Q: What does r²SCAN give for the (100) TlThTe2Br surface (space group P21/m) (film 9.1 angstroms in thickness)?
A: The mean nearest-neighbour (NN) spacing is 3.005 Å, the slab thickness between the outermost nuclei is 8.799 Å and the min. internuclear distance is 2.717 Å.

Task: estimate the HSE result for the (100) surface of GaAl4N5 (space group I-4) (3.5 Å film).
Answer: mean nearest-neighbour (NN) spacing 1.802 Å, slab thickness between the outermost nuclei 2.373 Å and min. internuclear distance 1.726 Å